Crystal & Space group & System & Functional & Remark & Result \\
\hline
CaBaF$_4$ & Pnma & - & r2SCAN & - & V/N 14.8 Å3/atom \\
Cr$_2$PbRb$_2$O$_8$ & R$\bar{3}$m & - & r²SCAN+rVV10 & - & ΔH$_f$ -2.02 eV per atom \\
monoclinic sodium nickel oxide & - & element: Ni & PBEsol+U+V (U and V by linear response) & - & highest PBEsol+U+V on-site magnetic moment 1.14 μB \\
Mn$_3$Li$_3$Rb$_2$O$_8$ & C222 & - & r²SCAN+U & - & ΔH$_f$ -1.69 eV per atom \\
Mn$_2$Cd$_3$Mg$_3$Te$_8$ & P2$_1$/m & - & r²SCAN+rVV10 & - & V/N 33.6 Å3/atom \\
Ni$_8$CoCa$_3$ & R$\bar{3}$m & - & r2SCAN & - & magnetic moment per atom 0.37 μB/atom \\
Mg2PtSi & F-43m & - & r2SCAN & - & density ρ 7.25 g/cc; decomposition energy (negative if stable) 292 meV atom⁻¹; atomisation energy per atom 3.81 eV per atom; DOS at E$_F$ 0.15 per eV per atom \\
RbCsGeF$_6$ & P3m1 & - & HSE06 & - & magnetic moment per atom 0.00 μB/atom \\
ThSeS & P2$_1$/m & - & r²SCAN+rVV10 & - & bulk modulus K 101 GPa \\
Be$_6$Ni$_{21}$Nb$_2$ & Fm$\bar{3}$m & - & r2SCAN & - & V/N 10.3 Å3/atom \\
TiCrSbO$_6$ & P4$_2$nm & - & r²SCAN+U & - & V/N 10.7 Å3/atom \\
Re$_3$ScSi$_8$ & P4/mmm & - & r2SCAN & - & shear modulus μ 145.8 GPa; Young's modulus 353 GPa \\
AgBaSb & P6$_3$/mmc & - & r2SCAN & - & ε$_∞$ (r2SCAN) 12.49 \\
YbPSO7 & P1 & - & r2SCAN & the magnetic order is undecided & site magnetic moment (max.) 0.94 μB; magnetization 0.07 T; FM stabilisation energy against the most favourable competing order 0.0 meV per magnetic atom \\
Fe$_4$NaS$_4$ & Cmmm & - & r²SCAN+rVV10 & - & density ρ 3.54 g/cc; decomposition energy (negative if stable) 35 meV atom⁻¹; atomisation energy per atom 4.30 eV per atom \\
Sr2ZnO2I2 & P-3m1 & - & r²SCAN+rVV10 & - & bulk modulus K 23 GPa \\
NaC$_6$ & P6$_3$/mmc & compare: mixture & RPBE & - & V$_{RPBE}$ 11.12 Å3/atom; RPBE formation energy 0.062 eV per atom \\
Ni$_2$FeCr & P4$_2$/mmc & - & r2SCAN & the magnetic order is undecided & magnetic moment per atom 0.10 μB/atom \\
VPbO$_3$ & Pnma & - & r²SCAN+U & - & magnetic moment per atom 0.00 μB/atom \\
MoS$_2$Br$_3$ & P$\bar{1}$ & - & r²SCAN+U+rVV10 & - & ΔH$_f$ -0.40 eV per atom \\
InAgP$_2$Se$_6$ & P$\bar{3}$1c & - & HSE06 & - & calculated bandgap 1.45 eV \\
Sr2Bi2O5 & Pnma & - & DD-r²SCANH with spin-orbit coupling & - & DD-r2SCANH minimum direct gap minus fundamental gap 0.07 eV \\
Rh$_2$La$_3$Te$_2$ & R$\bar{3}$m & - & PBE & - & density ρ 7.08 g/cc; decomposition energy (negative if stable) -1 meV atom⁻¹; atomisation energy per atom 5.34 eV per atom; DOS at E$_F$ 0.39 per eV per atom \\
YCd2 & P4/nmm & - & r2SCAN & - & density ρ 7.31 g/cc; atomisation energy per atom 2.43 eV per atom; DOS at E$_F$ 0.33 per eV per atom \\